DFT results

isolated neutral H–Pb atom pair, lowest-energy electronic solution found, classical scattering integral over the repulsive part of the pair potential, energy as E_CM | scalar-relativistic ωB97M-V (remark: not checked against measurements) | transport cross-section σ_tr at E = 100 eV: 1.30 Å² | transport cross-section σ_tr at E = 300 eV: 0.634 Å² | transport cross-section σ_tr at E = 1000 eV: 0.246 Å² | transport cross-section σ_tr at E = 3000 eV: 0.0897 Å²
anion-substituted wurtzite Al0.67Sc0.33N with 4.17 C and 4.17 O atoms per 100 anion sites, zero pressure, one Al32Sc16C2N44O2 SQS | DFT (LDA) (remark: not checked against measurements) | lattice constant a: 3.259 Å | lattice constant c: 4.880 Å
clean Pt(111), surface Pt atom (bonded to 9 Pt, and to C of the adsorbate; 0.1 Å above the adsorbate-free surface's top heavy atom; one of 5 alike) beside the adsorbed product of the step Mo(CO)6 → Mo(CO)5* + CO*, adsorbed at an areal density of 0.94/nm² | r2SCAN+rVV10 (remark: the program warned about the relaxation's electronic state; the product may have lower forms) | min. Pt-Pt bond distance: 2.72 Å | d_max(Pt–Pt): 2.87 Å | platinum–carbon bond distance to the adsorbate: 2.09 Å
reaction of the adsorbed tetramethylethylenediamine complex Co(tmeda)Cl2 with adsorbed Al(CH3)2Cl to yield the adsorbates Co(tmeda)Cl and Al(CH3)2Cl2 on CoAl(110) terminated by aluminum and cobalt, tmeda: tetramethylethylenediamine | harmonic transition-state theory on r2SCAN+rVV10//rev-vdW-DF2 (remark: the same calculation in rev-vdW-DF2 missed its lab check on barriers; a bond is so stretched that an adsorbate may be little more than its pieces; a pose with a barely broken bond is lower; the energy of spin polarization is rev-vdW-DF2's; close to its periodic image, so may depend on the cell's size; may be too high, as its change with spin is borrowed; only an estimate, as no saddle converged; the slab's lower magnetic state isn't used; further bonds break past the saddle) | log10 of the reverse reaction rate per site in s⁻¹ at unit coverages and 300 °C: -3.8
dissociation of gaseous Al(O2CH) into Al and O2CH | r2SCAN-D4//ωB97X-D3(BJ) (remark: not checked against measurements) | bond dissociation energy at 0 K: 5.03 eV
hydroxylated m-HfO2(-111) with terminal and bridging OH coverages of 2.3 and 2.3 nm⁻², I atom (in HfI2; bonded to Hf, and to Hf of the surface; accepting an H bond from O) of the adsorbed product of the step O-H* + O-HfI3* → (O)2HfI2* + HI (earlier: HfI4 binds at O-H and loses I as HI), adsorbed at an areal density of 0.76/nm² | HSE06 ΔSCF on r2SCAN+rVV10 geometries (remark: not checked against measurements; the product may have lower forms) | I 3d5/2 core-level shift (CLS) from the line of I bound to Hf in gas-phase HfI4: -2.24 eV
a-InGaZnO (In:Ga:Zn = 1:1:2), O atom (bonded to 1 Ga and 2 Zn; 2.77 Å from the defect) at interstitial H (charge -1; as H on metal; nearest metals Zn at 1.7 Å, Zn at 1.7 Å, Zn at 2.7 Å, In at 2.9 Å and Zn at 3.0 Å) | DFT (r2SCAN) (remark: not checked against measurements; a learned potential made the glass; usually not the lowest form at this charge; without the cell's charged background, about 0.2 eV higher per unit of positive charge; with the core hole its sign may differ) | O 1s binding energy shift in the initial-state approximation, relative to the O mean in the pristine film: -0.54 eV | initial-state O 1s core-level shift (CLS) from the same atom's binding energy in the pristine structure: -0.18 eV
gas-phase dissociation BMe2(NMe3) → BMe(NMe3) + CH3 | ωB97M-V//ωB97X-D3(BJ) (remark: not checked against measurements) | bond dissociation energy at 0 K: 3.62 eV
the gas-phase reaction Ti(nPr)(NMe2)3 → TiH(NMe2)3 + propene | r2SCAN-D4//PBE0-D3(BJ) (remark: not checked against measurements) | one-step enthalpy of the transition state relative to the reactants at 298 K: 140.1 kJ/mol
Si dangling-bond defect (nearest neighbors: two O, one Si) near the Si0.75Ge0.25(110)/SiO2 interface with the Si0.75Ge0.25 epitaxially strained to Si, 1.4 Å into the amorphous SiO2 from interface 1, total charge +1, reaction: Si-H + H on an anion → bare Si + H2 | HISS (remark: one path at one site in one model; the same calculation in HSE06 missed its lab check) | initial state energy (E_IS) with respect to the isolated neutral DB, gaseous H2 and a hole at the Si0.75Ge0.25 valence band edge: -0.73 eV | transition state energy (E_TS) with respect to the isolated neutral DB, gaseous H2 and a hole at the Si0.75Ge0.25 valence band edge: -0.17 eV | E_final − [E(isolated DB⁰) + E(H2, gas) + E(h⁺ at Si0.75Ge0.25 VBM)]: -0.58 eV
crystalline germanium (Fd-3m) with 2.0×10²⁰ cm⁻³ of nitrogen impurities occupying 0.463% of the lattice sites, periodic dopants in the neutral charge state, undoped r2SCAN lattice vectors, spin-orbit effects omitted, bottom of the conduction band taken at L | LAK on r2SCAN geometries (remark: not checked against measurements) | spin-down (minority) shift on doping of the lowest branch of the split conduction band edge: -0.492 eV | spectral weight, lowest split CBM level (minority spin): 10 % | doping-induced shift of the second-lowest level of the split conduction band edge (minority spin): -0.011 eV | spectral weight of the second-lowest-energy component of the split conduction band minimum in the minority-spin channel: 73 % | shift on doping of the third-lowest level into which the conduction band edge splits (minority spin): 0.217 eV | spectral weight of the third-lowest level into which the conduction band edge splits (minority spin): 14 %
a-InGaZnO (In:Ga:Zn = 5:1:6), Zn atom (with a share of the trapped electrons; neighbours O at 1.94, 1.96 and 2.03 Å; nearest metal In at 2.64 Å; 2.23 Å from the defect) at an O vacancy (charge 0; the missing O was bonded to 2 In and 2 Zn; nearest metals In at 1.4 Å, Zn at 2.2 Å, Zn at 2.6 Å, Zn at 2.6 Å and In at 2.7 Å) | r2SCAN ΔSCF (remark: not checked against measurements; a learned potential made the glass) | Zn 2p binding energy relative to the average for zinc in the defect-free film: 0.14 eV
fifth transition state in the aqueous cleavage of the Si-N bond of Si(NH2)2F-NHSiH3 (a cluster model of silicon nitride) by water (helped by H2PO4⁻), 3 further explicit waters, etchant at 1 mol/L, associative path; at this point: Si-O forms | ωB97M-V/SMD//B3LYP-D4 | Wiberg bond index (WBI) for the Si-N bond to the departing group: 0.72 | partial charge on the central Si from IAO population analysis: 1.83 e | leaving-nitrogen IAO charge: -1.21 e | Wiberg bond index of the forming Si–O bond: 0.12
YAG (yttrium aluminium garnet), Ta in an interstitial position | DFT (r2SCAN) (remark: the spin is unsure; a lower state may be missing) | Ta local moment for q = +2 (PAW sphere): 0.58 μ_B
NH2* → NH* + H* over Rh(111) with a NH precoverage of 6.0 per nm², supercell area of 1.01 nm² | harmonic transition-state theory on optB88-vdW//rev-vdW-DF2 (remark: the same calculation in rev-vdW-DF2 missed its lab check on clean surfaces' barriers) | decadic logarithm of the forward rate coefficient in s⁻¹ at 200 °C: 0.7 | decadic logarithm of the forward rate coefficient in s⁻¹ at 300 °C: 2.9 | decadic logarithm of the forward rate coefficient in s⁻¹ at 400 °C: 4.5 | log10 of the reverse reaction rate per site in s⁻¹ at unit coverages and 300 °C: 2.9
gas-phase reaction Pt(CH3)2(CO)2 → Pt(CO)2 + C2H6 | optB88-vdW//PBE0-D3(BJ) (remark: not checked against measurements) | ΔH_rxn at 298 K: -15.7 kJ/mol